First-principles data

crystal; space group; functional; remark; result; expt.
paramontroseite vanadium dioxide; Pnma, no. 62; PBEsol; without LO-TO splitting; highest-frequency Γ mode without LO–TO splitting 646 1/cm; VO2 (low-temperature phase, P21/c): highest zone-centre phonon 710 cm⁻¹ (infrared-active, E perpendicular to a_m, infrared spectroscopy)
LaPt2Cu2; P4/mmm, no. 123; r2SCAN; -; "electronic density of states near the Fermi level (within about 0.2 eV) 0.376 states/eV per atom; free-carrier plasma energy averaged over all directions 4.359 eV; ħω_p,ab 4.654 eV; free-carrier plasma energy in the c direction 3.700 eV; mean ρ0 × λ over crystal directions 17.01 10⁻¹⁶ Ω m²; ρλ perpendicular to the c-axis 14.99 10⁻¹⁶ Ω m²"; -